Simulation summary

## ScFe4B2 (Cmmm)
r²SCAN results
formation energy: -0.29 eV per atom

## WAl (Fd-3m)
r²SCAN results
unscreened plasma energy of free electrons: 3.08 eV
lowest plasmon: 20.86 eV
plasmonic quality −ε1/ε2 at 633 nm: 0.17
sunlight absorbed by an opaque piece: 43 %
daylight through a 10 nm film: 23 %
mean interband ε2 from 800 to 2500 nm: 42

## CaAg2SiTe4 (I222)
r²SCAN+rVV10 results
reflectance (450 nm): 38 %
reflectance (550 nm): 33 %
reflectance (633 nm): 33 %
reflectance (650 nm): 33 %

## Ac2IrTe (R-3m)
r²SCAN+rVV10 results
states at Fermi level with spin-orbit coupling: 0.63 per eV per atom